DFT results

β-Ga2O3, aluminum-titanium pair (Al_Ga–Ti_Ga), charge 0, spin 1/2, on the Ga site with 6 O at a mean 2.00 Å and the Ga site with 6 O at a mean 2.00 Å, about C1 symmetry, nucleus: Ga with 4 O at 1.83 to 1.87 Å, 3.44 Å from the atom with the most spin | DFT-HSE06 (remark: rough, as it's sensitive to the k-mesh; the isotropic part lacks core polarization) | isotropic hf interaction constant a of ⁶⁹Ga 10.1 MHz | axial hyperfine coupling constant b of ⁶⁹Ga (with A∥ = a + 2b) 0.61 MHz
GaN, manganese-zinc pair (Mn_Ga–Zn_Ga), charge +1, spin 1, about Cs symmetry, nucleus: Ga with 4 N at 1.92 to 2.02 Å, 3.19 Å from the atom with the most spin, mean of 2 alike | DFT-HSE06 (remark: the isotropic part lacks core polarization) | isotropic hf interaction constant a of ⁶⁹Ga 29.0 MHz | axial hyperfine coupling constant b of ⁶⁹Ga (with A∥ = a + 2b) 1.95 MHz